1. hexagonal GaV3C2 (P63/mmc), Sn_Ga, 1 in 8: LDA (remark: doubtful: it includes the strain energy of another functional's geometry) energy of substitution 0.81 eV
2. Ca2YAu3 (Cmmm), neutral Y-on-Ca antisite, 24-atom cell, from the pure elements: PBEsol E_f -0.29 eV
3. La2RuAgC (P4/mmm), neutral La interstitial, 30-atom cell: r²SCAN+SOC electronic DOS in a window of about ±0.4 eV centered on the Fermi energy 0.584 states/eV per atom
4. Hf5N4 (R-3m), Ti substituting for Hf (site 1 of 3), 1 in 20: r2SCAN electronic DOS in a window of about ±0.4 eV centered on the Fermi energy 0.421 states/eV per atom
5. rhombohedral Ga2ZnAuSc4 (R-3m), neutral V_Ga, 32-atom cell: optB88-vdW electronic DOS in a window of about ±0.4 eV centered on the Fermi energy 0.838 states/eV per atom
6. monoclinic Pd7Sr3Si2 (C2/m), As_Si, 1 in 6: PBEsol energy of substitution 0.74 eV
7. orthorhombic InAgSe2(100) surface (Pna21), 11.0 Å film: PBEsol E_vac − E_CBM 4.82 eV
8. tetragonal HfRb4Te4(110) surface (I-42m), 20.9 Å film: r²SCAN+SOC (remark: doubtful: it includes the strain energy of another functional's geometry) surface energy 0.21 J/m²
9. trigonal ordered W0.75Mo0.25Se0.75Te1.25 (P3m1): r²SCAN+rVV10 unit cell dimension a 3.443 Å, lattice constant c 27.67 Å
10. Pb2SeTe (Pmn21), (110) surface, 12.6 Å film: r2SCAN E_vac − E_CBM 3.93 eV
11. monoclinic ordered Hf0.5Ti2.5N2O3 (Cm), titanium-site vanadium (site 2 of 5), 1 in 15: optPBE-vdW cell spin magnetic moment 0.998 Bohr magnetons, maximum spin magnetic moment on a single atom 0.753 Bohr magnetons
12. tetragonal Cu4PdMg5 (P4/mmm): r2SCAN E_f -0.19 eV/atom
13. monoclinic ordered Ge0.2Si0.8C (C2), neutral C_Si (3-fold site), 40-atom cell, from the pure elements: PET-OMAD-S (machine-learned potential) E_f 2.36 eV
14. monoclinic Y5S6(010) surface (C2/m), 11.5 Å film: r2SCAN (remark: doubtful: the average over energy may be far from the value at the Fermi level itself, and can even change the other way) electronic DOS in a window of about ±0.2 eV centered on the Fermi energy 0.426 states/eV per atom
15. hexagonal Pt3Y7 (P63mc), neutral C_i, 40-atom cell, Pt-rich: PBEsol E_f -0.28 eV
16. Ir5Ge7 (I4mm), neutral Ge vacancy (5-fold site), 36-atom cell: SG4 electronic DOS in a window of about ±0.4 eV centered on the Fermi energy 0.367 states/eV per atom